crystal & case & theory & remark & C_Q (e²qQ/h) of ¹⁷O [MHz] \\
\hline
low-density a-InGaZnO$_4$ (ρ = 5.24 g/cm³) & O atom (bonded to 2 Ga and 1 Zn at 1.81 to 1.97 Å), quenched, defect-free, sample ID 8 & LAK on r2SCAN geometries & such values missed their lab check; a learned potential made the glass; the sign means little, as η is near 1 & 4.03 \\